DFT results

Calculations on an O atom (in a molecule with no bond to the surface; bonded to C and Si; accepting an H bond from O; one of 2 alike) of intact adsorbed SiHMe(OEt)2 on (101) surface of α-cristobalite SiO2 with a single-silanol density of 4.9 nm⁻² (areal coverage of 0.61 per square nanometer) with r²SCAN+rVV10 yield a d_O-C of 1.45 Å, a d_O-Si of 1.65 Å, a H···acceptor distance of the hydrogen bond accepted from O of 1.80 Å and a Δz above the uppermost heavy atom of the adsorbate-free surface of 1.6 Å.
Calculations on a Zn atom (bonded to 4 O; 3.68 Å from the defect) at an O vacancy (charge 0; the missing O was bonded to 4 Zn; nearest metals Zn at 1.6 Å, Zn at 1.6 Å, Zn at 1.7 Å, Zn at 2.1 Å and Ga at 3.5 Å) in non-crystalline In–Ga–Zn oxide with [In]:[Ga]:[Zn] = 5:1:6 with LAK on r²SCAN geometries (remark: such values missed their lab check; a learned potential made the glass) yield an electric quadrupole interaction constant C_Q(⁶⁷Zn) of 23.0 MHz.
Calculations on Mg diffusion by exchange with a vacancy in tantalum heminitride [P-31m] (substitutional on the Ta site, paired with V_Ta) with RPBE on r²SCAN geometries (remark: not checked against measurements) yield an impurity–vacancy binding energy (positive if attractive) of 0.01 eV.
Calculations on the complex formed by a Ga-for-In substitution and a N-for-O substitution in bixbyite indium sesquioxide [Ia-3] (charge +2, spin 1/2, on the In site with 6 O at a mean 2.19 Å, about C1 symmetry, nucleus: N with 1 O at 1.36 Å, 1 Ga at 1.92 Å and 1 In at 2.54 Å, part of the defect and with the most spin) with HSE06 hybrid DFT yield a nitrogen-14 hyperfine interaction tensor eigenvalue closest to zero of -3.07 MHz, a ¹⁴N HFC principal value A_ii (second largest in magnitude) of -6.33 MHz, a ¹⁴N HFC tensor principal value of greatest magnitude of 103 MHz and a core spin-polarisation contribution to the ¹⁴N Fermi contact term of -36.3 MHz.